Computed values

HSE predicts that a hafnium atom occupying a molybdenum lattice site (Hf_{Mo}) in 2H-MoTe2 (P63/mmc) has a Hf–Te nearest-neighbour bond length for charge 0 of 2.80 angstrom, an off-center displacement of Hf (charge state 0) of 0.04 angstrom, a Hf–Te nearest-neighbour bond length for charge -1 of 2.81 angstrom, an off-center displacement of Hf (charge state -1) of 0.04 angstrom, a Hf–Te nearest-neighbour bond length for charge -2 of 2.81 angstrom and an off-center displacement of Hf (charge state -2) of 0.01 angstrom.